First-principles data

GGA-PBEsol gives Bi<sub>3</sub>Sb<sub>5</sub>O<sub>14</sub> (P1) (remark: doubtful: the cell and its end members may not have kept one structure) an enthalpy of mixing ΔH<sub>mix</sub> from the P-1 end members Bi<sub>4</sub>O<sub>7</sub> and Sb<sub>4</sub>O<sub>7</sub> of 25.04 meV atom⁻¹.